{"formula": "Th(NO3)2(OH)2·2H2O", "sg": "C2/c, #15", "xc": "r²SCAN+rVV10", "second-order elastic constant C44 [GPa]": 17.5, "second-order elastic constant C55 [GPa]": 16.2, "second-order elastic constant C66 [GPa]": 21.8, "second-order elastic constant C15 [GPa]": -0.6, "second-order elastic constant C25 [GPa]": -1.0, "second-order elastic constant C35 [GPa]": -4.6}
{"formula": "Zn2Ni5Fe", "sg": "I4/mmm, #139", "xc": "r²SCAN", "second-order elastic constant C11 [GPa]": 261, "second-order elastic constant C12 [GPa]": 129, "second-order elastic constant C13 [GPa]": 162, "second-order elastic constant C33 [GPa]": 235, "second-order elastic constant C44 [GPa]": 132, "second-order elastic constant C66 [GPa]": 120}
{"formula": "BaPt4Al4", "sg": "I4/m", "xc": "r²SCAN", "second-order elastic constant C11 [GPa]": 147, "second-order elastic constant C12 [GPa]": 105, "second-order elastic constant C13 [GPa]": 74.8, "second-order elastic constant C33 [GPa]": 244, "second-order elastic constant C44 [GPa]": 22.0, "second-order elastic constant C66 [GPa]": 58.1}
{"formula": "Ga3NiMg3", "sg": "C2/m, #12", "xc": "r²SCAN", "second-order elastic constant C44 [GPa]": 28.8, "second-order elastic constant C55 [GPa]": 37.8, "second-order elastic constant C66 [GPa]": 24.2, "second-order elastic constant C15 [GPa]": 2.5, "second-order elastic constant C25 [GPa]": 4.6, "second-order elastic constant C35 [GPa]": 1.1}